(11-20) CoNi2Cu5 surface (space group R3m), 3.7 Å thick film by DFT-r2SCAN → calculated VBM–CBM gap 0.0 eV